DFT results

## 3C-SiC [F-43m], In incorporated on the C sublattice, charge +2, 3 unpaired electrons, no free-carrier scattering
PBEsol (partly with r2SCAN force constants) + T-matrix and Boltzmann transport results
remark: the same calculation in r2SCAN missed its lab check on dopants that give free carriers; the defect's scattering is probably a little low; leaves out scattering by the defect's spin or reorientation; may not be converged in the phonon mesh; from a small supercell, whose images affect the defect strongly
defect concentration for a 10% reduction in lattice thermal conductivity at 300 K: 3.4e+18 per cm³
defect concentration for a 50% reduction in lattice thermal conductivity at 300 K: 4.5e+19 per cm³

## non-crystalline InGaZnO4, O atom (neighbours Zn at 1.90 Å (which has 5 O), In at 2.04 Å (5 O), In at 2.19 Å (6 O)), defect-free, quenched sample 2, 1 eV broadening, energy scale calibrated to ZnO's measured peak
r2SCAN with a full core hole results
remark: such values missed their lab check; a learned potential made the glass
O K-edge onset energy (σ = 0.25 Mb): 531.04 eV
centroid energy of the O K-edge absorption spectrum between 528 and 548 eV: 538.39 eV
location of the 1st of 3 maxima in the O K-edge absorption cross-section: 533.2 eV
absorption peak position E_peak at the O K edge (peak 2 of 3): 537.4 eV
energy of the 3rd of 3 absorption maxima at the oxygen K edge: 539.6 eV